Simulation summary

rhombohedral La2FeSnO6 (#148) by r²SCAN (remark: not the ground state) -> largest spin moment on one atom 3.550 μB
Y$_{6}$As$_{4}$PBi (C2/m) by HSE06 -> calculated band gap 0.00 eV
Ti$_{4}$VC$_{2}$N$_{3}$ (R3m), Pb dopant on a Ti site ($\mathrm{Pb_{Ti}}$) (site 1 of 4), site fraction 1/16 by PBEsol -> density of states within about 0.4 eV of the Fermi level 0.406 states/eV per atom
NaCuBrI (P3m1), (11-20) slab, 6.5-Å-thick slab by HSE06 -> mean distance to the nearest neighbour 2.549 Å, distance between the film's outermost nuclei 4.785 Å, shortest distance between two atoms 2.375 Å
SrNi$_{2}$In$_{2}$, (001) film, thickness ≈ 10 Å, indices referred to the ordered cell, Sn substituted for the outermost In by HSE06 -> work function 4.46 eV
CdSn$_{3}$Te$_{4}$ (P4/mmm) by r²SCAN -> lattice constant a 4.450 Å, lattice constant c 12.59 Å, density 6.519 g/cm³, mean distance to the nearest neighbour 3.107 Å, shortest distance between two atoms 3.085 Å
Ca4Ga2Al (R-3m) by MS0 (remark: doubtful: it includes the strain energy of another functional's geometry) -> formation energy -0.24 eV per atom
MgZnO$_{2}$ (Pmma), (100) slab, 10.6-Å-thick slab by HSE06 -> surface energy 0.82 J/m²